Q: What does r2SCAN+D3(BJ)-ATM give for hexagonal Au$_{2}$InSn$_{3}$ (space group P-6m2)?
A: The D(E) averaged from about 0.4 eV below to about 0.4 eV above E$_{F}$ is 0.428 states/eV per atom.

Task: estimate the DFT (PBEsol) result for tetragonal Cr$_{2}$FeRhN (space group P4/mmm) (remark: doubtful).
Answer: D(E) averaged from about 0.4 eV below to about 0.4 eV above E$_{F}$ 1.140 states/eV per atom, spin polarization near the Fermi level 17.43 % and highest spin magnetic moment among all atomic sites 1.357 Bohr magnetons

Q: What does DFT (LDA) give for rhombohedral NpRh$_{3}$ (space group R-3m)?
A: The D(E) averaged from about 0.4 eV below to about 0.4 eV above E$_{F}$ is 2.080 states/eV per atom, the spin polarization near the Fermi level is 62.09 % and the highest spin magnetic moment among all atomic sites is 1.958 Bohr magnetons.

Task: estimate the DFT (LDA) result for a neutral P vacancy defect (site 3 of 4) in orthorhombic In$_{8}$P$_{7}$As (space group Pmmm) (periodic cell with 32 atoms).
Answer: D(E) averaged from about 0.4 eV below to about 0.4 eV above E$_{F}$ 0.407 states/eV per atom

Q: What does DFT (r2SCAN) give for a neutral Sn vacancy in Ca2ZnSn (space group P4/mmm) (32-atom cell)?
A: The D(E) averaged from about 0.4 eV below to about 0.4 eV above E$_{F}$ is 0.442 states/eV per atom.

Task: estimate the hybrid DFT (HSE06) result for Zn substituting for Nb in cubic perovskite BaNbO$_{3}$ (space group Pm-3m) (1/8 substitution) (remark: doubtful).
Answer: D(E) averaged from about 0.4 eV below to about 0.4 eV above E$_{F}$ 0.137 states/eV per atom

Q: What does DFT (r2SCAN) give for a neutral Rh vacancy defect (9-fold site) in cubic Ce$_{4}$Rh$_{12}$Si (space group Im-3m) (periodic cell with 34 atoms)?
A: The D(E) averaged from about 0.4 eV below to about 0.4 eV above E$_{F}$ is 0.909 states/eV per atom.

Q: What does DFT (PBEsol) give for rhombohedral Zr$_{8}$C$_{3}$N$_{4}$O (space group R-3m)?
A: The D(E) averaged from about 0.4 eV below to about 0.4 eV above E$_{F}$ is 0.269 states/eV per atom.

Task: estimate the r2SCAN+rVV10 result for beta-Mn-type Mo$_{3}$Al$_{2}$C.
Answer: D(E) averaged from about 0.4 eV below to about 0.4 eV above E$_{F}$ 0.622 states/eV per atom

Q: What does r2SCAN+SOC give for Au substituting for Mg in tetragonal Mg$_{2}$Pd$_{8}$Zn (space group P4/mmm) (x_Au = 25%)?
A: The D(E) averaged from about 0.4 eV below to about 0.4 eV above E$_{F}$ is 0.736 states/eV per atom.

Task: estimate the r2SCAN+rVV10 result for Ru substituting for Ir in tetragonal Ba$_{3}$Ir$_{4}$Ge$_{4}$ (space group I-42m) (1/12 substitution).
Answer: D(E) averaged from about 0.4 eV below to about 0.4 eV above E$_{F}$ 0.539 states/eV per atom

Q: What does DFT (PBEsol) give for a neutral Ni vacancy defect (site 5 of 5) in tetragonal MnFeNi$_{14}$ (space group P4/mmm) (periodic cell with 32 atoms)?
A: The D(E) averaged from about 0.4 eV below to about 0.4 eV above E$_{F}$ is 1.333 states/eV per atom, the spin polarization near the Fermi level is -43.86 %, the net magnetic moment of the simulation cell (spin only) is 28.39 Bohr magnetons and the highest spin magnetic moment among all atomic sites is 3.186 Bohr magnetons.

Task: estimate the OFR2 result for Pb substituting for Sn (site 1 of 3) in orthorhombic Ba$_{2}$Ir$_{3}$AgSn$_{4}$ (space group C222) (1/12 substitution).
Answer: D(E) averaged from about 0.4 eV below to about 0.4 eV above E$_{F}$ 0.682 states/eV per atom

Q: What does DFT (PBEsol) give for Mo substituting for Al (12-fold site) in epsilon-Fe$_{5}$Al$_{8}$ (1/16 substitution)?
A: The D(E) averaged from about 0.4 eV below to about 0.4 eV above E$_{F}$ is 0.712 states/eV per atom, the spin polarization near the Fermi level is -26.47 % and the highest spin magnetic moment among all atomic sites is 1.832 Bohr magnetons.

Task: estimate the DFT (PBEsol) result for Sn substituting for Mg in MgZr2N3 (space group Pnma) (1 in 8).
Answer: D(E) averaged from about 0.4 eV below to about 0.4 eV above E$_{F}$ 0.180 states/eV per atom

Task: estimate the r2SCAN+D3(BJ) result for I substituting for Se (site 4 of 7) in trigonal Hf$_{4}$Se$_{7}$Te (space group P3m1) (1/21 substitution).
Answer: D(E) averaged from about 0.4 eV below to about 0.4 eV above E$_{F}$ 0.232 states/eV per atom